DFT results

TlCs2Cl5 (space group I4mm, tetragonal), +1.5% strain applied along the [110] axis
functional: HSE06
electron effective mass m*: 0.72 m₀

NbScMg2O6 (space group Fm-3m, cubic)
functional: r²SCAN
electron effective mass m*: 0.32 m₀

Ti4K2O9 (space group C2/m, monoclinic), at 8 GPa
functional: r²SCAN
remark: doubtful
electron effective mass m*: 2.49 m₀

GeHfO3 (space group Pm-3m, cubic), at 6 GPa
functional: PBEsol
electron effective mass m*: 0.27 m₀

LaGeTaO6 (space group P42nm)
functional: r²SCAN
electron effective mass m*: 1.40 m₀

C14H10Br2 (space group P2_1/c, monoclinic), at 0.5 GPa
functional: r2SCAN+D3(BJ)
electron effective mass m*: 2.55 m₀

CrCs2OBr5 (space group I4mm, tetragonal)
functional: PBEsol
remark: doubtful
electron effective mass m*: 6.05 m₀

Sr2HfPbO6 (space group R3)
functional: LDA
electron effective mass m*: 0.50 m₀

Mg4CsSbAs2 (space group P4/mmm, tetragonal)
functional: r²SCAN
remark: doubtful
electron effective mass m*: 0.24 m₀

C8H8BrNSe2 (space group P2_1, monoclinic)
functional: r2SCAN+D3(BJ)
electron effective mass m*: 2.32 m₀

YInGaScN4 (space group Pm, monoclinic)
functional: AK13
electron effective mass m*: 0.47 m₀

Ga2Si2O7 (space group C2/m)
functional: r²SCAN
electron effective mass m*: 0.40 m₀